Computed values

We ran r2SCAN+rVV10 on Rb2PuI2Cl4 (space group C2/m) and found that its distance to the next valence band of its spin is 0.12 eV.
We ran r²SCAN on orthorhombic Sc<sub>7</sub>Au<sub>3</sub>N<sub>2</sub> (space group No. 65) and found that its states at the Fermi level is 0.90 per eV per atom.
We ran r²SCAN on monoclinic Rb<sub>3</sub>GaF<sub>6</sub> (space group No. 14) and found that its volume is 18 Å³/atom.
We ran r2SCAN+rVV10 on monoclinic Ca<sub>2</sub>PdSb (space group No. 11) and found that its nearest neighbours (Pd–Sb) is 2.76 Å and its nearest neighbours (Ca–Pd) is 3.06 Å.
We ran r2SCAN shifted to the HSE06 gap on monoclinic sodium heptafluoroniobate (space group No. 15) and found that its refractive index at long wavelengths is 1.51, its electronic permittivity is 2.27, its refractive index at 589 nm is 1.52, its birefringence at long wavelengths is 0.024, its birefringence at 589 nm is 0.025 and its Abbe number is 59.
When hexagonal NdPtIn (space group No. 189) is calculated with r²SCAN, the shear modulus is 33.9 GPa, the Young's modulus is 91.5 GPa, the Poisson ratio is 0.35, the density is 10.9 g/cm³, the hydrostatic bulk modulus is 102 GPa and the universal anisotropy index is 0.66.
When monoclinic KLiAgBr<sub>3</sub> (space group No. 11) is calculated with r2SCAN+rVV10, the volume is 27 Å³/atom.
We ran r²SCAN on CePuP2 (space group R-3m) and found that its nearest neighbours (Pu–P) is 2.88 Å and its nearest neighbours (Ce–P) is 2.92 Å.